Calculated properties

Compound & Space group & Functional & Atomic volume [A^3/atom] \\
\hline
Li$_3$NiIr$_5$Zn & Cm, monoclinic & DFT-r2SCAN & 13.2 \\
La$_2$CdPdO$_6$ & P2$_1$/c, monoclinic & DFT-HSE06 & 13.4 \\
CsMgAlP$_2$ & Cccm, orthorhombic & DFT-HSE06 & 26.4 \\
LiAlSiS$_4$ & I222, orthorhombic & DFT-r2SCAN & 23.2 \\
MoGeAs & C2/m, monoclinic & DFT-HSE06 & 16.6 \\
MgCdSb2 & P21/c & r2SCAN+rVV10 & 28.5 \\
CrGeO4 & Cmmm & DFT-r2SCAN & 9.4 \\
Na$_4$Bi$_2$O & P2/m, monoclinic & optB88-vdW & 23.1 \\